CdGaON in No. 29 was studied in DFT (r2SCAN), where its magnetization M equals 0.00 Bohr magnetons per atom. Os3As4S2 in P21/c was studied in DFT (r2SCAN) (remark: the magnetic order is undecided), where its magnetization M equals 0.00 Bohr magnetons per atom. Within DFT (r2SCAN), HeBa<sub>4</sub>Sc<sub>4</sub>O<sub>10</sub> in No. 123 is found to have a magnetization M of 0.00 Bohr magnetons per atom. MgSc<sub>4</sub>Al<sub>6</sub>O<sub>16</sub> in No. 8 was studied in DFT (r2SCAN), where its magnetization M equals 0.00 Bohr magnetons per atom. rhombohedral BaTiO<sub>3</sub> was studied in DFT (r2SCAN), where its magnetization M equals 0.00 Bohr magnetons per atom. Within DFT (r2SCAN), HfMn in No. 221 is found to have a magnetization M of 1.19 Bohr magnetons per atom. Ni<sub>5</sub>Zn<sub>4</sub>Ge<sub>2</sub> in No. 71 was studied in DFT (r2SCAN), where its magnetization M equals 0.00 Bohr magnetons per atom. K2MgTiS4 in Fddd was studied in r2SCAN+rVV10, where its magnetization M equals 0.00 Bohr magnetons per atom. Within r2SCAN+rVV10, RbK3Lu3HfO7N in Pmc21 is found to have a magnetization M of 0.00 Bohr magnetons per atom. BaCo<sub>3</sub>O<sub>6</sub> in No. 63 was studied in r2SCAN+rVV10 (remark: the magnetic order is undecided), where its magnetization M equals 0.00 Bohr magnetons per atom. Ir<sub>5</sub>PtIn<sub>3</sub>SnS<sub>4</sub> in No. 3 was studied in hybrid DFT (HSE06), where its magnetization M equals 0.00 Bohr magnetons per atom. BaLa<sub>3</sub>W<sub>3</sub>ReN<sub>12</sub> in No. 146 was studied in DFT (r2SCAN), where its magnetization M equals 0.00 Bohr magnetons per atom. Within hybrid DFT (HSE06), Bi3Ni2CoO8 in Pmc21 is found to have a magnetization M of 0.00 Bohr magnetons per atom. Li<sub>2</sub>NiZnSb<sub>2</sub> in No. 33 was studied in DFT (r2SCAN), where its magnetization M equals 0.00 Bohr magnetons per atom. In8Ga7Al16IrO48 in P2 was studied in hybrid DFT (HSE06), where its magnetization M equals 0.00 Bohr magnetons per atom. Within DFT (r2SCAN), Ta<sub>4</sub>PtZn<sub>2</sub> in No. 65 is found to have a magnetization M of 0.00 Bohr magnetons per atom. Within DFT (r2SCAN), Hf<sub>4</sub>PbB<sub>7</sub> in No. 187 is found to have a magnetization M of 0.00 Bohr magnetons per atom. Within DFT (r2SCAN), Zr2Ni7 in C2/m is found to have a magnetization M of 0.00 Bohr magnetons per atom. Within DFT (r2SCAN), TiMoC2 in I41/amd is found to have a magnetization M of 0.00 Bohr magnetons per atom. Within DFT (r2SCAN), Ag8Ga7MoTe4S12 in P1 is found to have a magnetization M of 0.00 Bohr magnetons per atom. Within r2SCAN+rVV10, Rb<sub>4</sub>Ag<sub>2</sub>H<sub>3</sub>I<sub>4</sub>F<sub>5</sub> in No. 1 is found to have a magnetization M of 0.00 Bohr magnetons per atom. Within DFT (PBEsol), MgZr<sub>2</sub>MoN<sub>4</sub> in No. 119 is found to have a magnetization M of 0.00 Bohr magnetons per atom. Within r2SCAN+rVV10, LaPt<sub>6</sub> in No. 166 is found to have a magnetization M of 0.00 Bohr magnetons per atom. Cu<sub>16</sub>SiB<sub>15</sub>PSe<sub>31</sub> in No. 1 was studied in r2SCANh, where its magnetization M equals 0.00 Bohr magnetons per atom. YHfAu6 in P21/m was studied in DFT (r2SCAN), where its magnetization M equals 0.00 Bohr magnetons per atom. Al3NbO4(PO4)2 in C2221 was studied in DFT (r2SCAN), where its magnetization M equals 0.00 Bohr magnetons per atom. Within OFR2, IrPt<sub>6</sub>CuSi<sub>4</sub> in No. 215 is found to have a magnetization M of 0.00 Bohr magnetons per atom. Within r2SCAN+rVV10, TlSbSi<sub>2</sub>S<sub>6</sub> in No. 15 is found to have a magnetization M of 0.00 Bohr magnetons per atom. Within r2SCAN+rVV10, Li<sub>5</sub>InAs<sub>2</sub>Te in No. 119 is found to have a magnetization M of 0.00 Bohr magnetons per atom. monoclinic Mg7CdWO4(SO4)7 in Cm, no. 8 was studied in r2SCAN0, where its magnetization M equals 0.00 Bohr magnetons per atom. Ca<sub>4</sub>IrO<sub>6</sub> in No. 167 was studied in DFT (r2SCAN) (remark: the magnetic order is undecided), where its magnetization M equals 0.09 Bohr magnetons per atom. Cu<sub>9</sub>Mg<sub>2</sub>GaSn<sub>4</sub>Te<sub>16</sub> in No. 81 was studied in r2SCAN+rVV10, where its magnetization M equals 0.00 Bohr magnetons per atom.